Simulation summary

formula & space group & system & method & remark & substitution energy E$_{sub}$ [eV] \\
\hline
A15 Nb$_3$Ir & - & lithium on the iridium site (LiIr), 1 of 8 replaced & PET-MAD-S 1.6 (machine-learned potential) & - & 3.09 \\
cubic BaSnO3 & Pm-3m & Li substituting for Sn, 1 in 8 & GAM & doubtful: it includes the strain energy of another functional's geometry & 4.33 \\
Ta5Nb3C2N2 & P3m1 & Hf substituting for Nb (site 1 of 3), 1 in 12 & DFT-PBEsol & - & -0.27 \\
fluorite-type PtSn$_2$ & - & ruthenium on the platinum site (RuPt), 1 of 8 replaced & PET-OMat-S (machine-learned potential) & - & 0.79 \\
barium bismuthate & P$\bar{1}$ & lead on the bismuth site (PbBi) (site 2 of 2), 1 of 6 replaced & DFT-r2SCAN & - & 0.50 \\
Ag$_2$InGaSe$_2$Te$_2$ & C2 & bismuth on the selenium site (BiSe), 1 of 8 replaced & DFT-HSE06 & - & 1.85 \\
CaFeIrP2 & I-4m2 & S substituting for P, 1 in 10 & r2SCAN+SOC & doubtful: the cells may differ in a second way, such as a distortion that only some of them made, so their differences needn't come from the stated change & 0.68 \\
barium titanate & C222$_1$ & scandium on the titanium site (ScTi) (site 2 of 2), 1 of 6 replaced & DFT-HSE06 & doubtful: it includes the strain energy of another functional's geometry & 1.81 \\
SrZnF$_5$ & C2/c & lanthanum on the strontium site (LaSr), 1 of 4 replaced & r2SCAN+D4+SOC & doubtful: it includes the strain energy of another functional's geometry & -5.31 \\
NbRh & Pmma & In substituting for Nb (site 1 of 2), 1 in 12 & DFT-HSE06 & - & 0.23 \\
Ga$_7$P$_6$As & R3 & cadmium on the gallium site (CdGa) (site 3 of 3), 1 of 14 replaced & DFT-PBEsol & - & 1.53 \\
Hf$_4$TiCN$_4$ & I4/m & arsenic on the nitrogen site (AsN), 1 of 16 replaced & MACE-MPA-0 (machine-learned potential) & - & 4.69 \\
KTlSe3 & Cmc21 & Sn substituting for Tl, 1 in 8 & rev-vdW-DF2 & doubtful: it includes the strain energy of another functional's geometry & 0.26 \\
In$_5$Ga$_2$P$_5$As$_2$ & Imm2 & silicon on the arsenic site (SiAs) (next to 4 In), 1 of 4 replaced & PET-OMAD-S+D3(BJ) (machine-learned potential) & - & 1.29 \\
Mn$_3$GeSn$_2$ & P6/mmm & antimony on the tin site (SbSn), 1 of 12 replaced & DFT-PBEsol & - & -0.01 \\
α-arsenic telluride & - & cobalt on the arsenic site (CoAs) (6-fold site), 1 of 12 replaced & rev-vdW-DF2 & - & -0.15 \\